Simulation summary

HISS run on Au3Sn3Bi (space group R-3), (0001) surface, 12.1 Å film finished: work function = 4.69 eV
PBEsol run on MoIr₂ (001) surface (space group I4₁/amd, tetragonal), 5.8-Å-thick slab finished: work function = 5.03 eV
HSE06 run on Co₂PtPd (110) surface (space group P4/mmm, tetragonal), 5.6-Å-thick slab (remark: doubtful: the cells may be in different spin or electronic states, so their differences needn't come from the stated change) finished: work function = 4.65 eV
r2SCAN run on Y₄AgIn (110) surface (space group P4/mmm, tetragonal), 10.0-Å-thick slab finished: work function = 3.13 eV
r2SCAN run on MoNi₂Cu (110) surface (space group P4/mmm, tetragonal), 3.7-Å-thick slab finished: work function = 4.72 eV
HISS run on GeSi₃C₃Sn (010) surface (space group Amm2, orthorhombic), 13.8-Å-thick slab finished: work function = 5.05 eV
r2SCAN run on Ni₃Sb₂As₂ (010) surface (space group P2₁/c, monoclinic), 12.7-Å-thick slab finished: work function = 4.81 eV
r2SCAN run on Mn₂Fe₂Co (101̄1) surface (space group R3̄m, rhombohedral), 6.3-Å-thick slab (remark: doubtful) finished: work function = 4.21 eV
WC run on V₄NiGa (100) surface (space group Cmmm, orthorhombic), 7.8-Å-thick slab finished: work function = 4.18 eV
r2SCAN run on BaRu2Ge2 (space group Fddd), (010) surface, 15.7 Å film finished: work function = 3.83 eV
PBEsol run on Y4C2Te (space group R-3m), (11-20) surface, 5.5 Å film finished: work function = 3.10 eV
r²SCAN+SOC run on Hf2TiGe2 (space group P4/mbm), (101) surface, 9.8 Å film finished: work function = 3.82 eV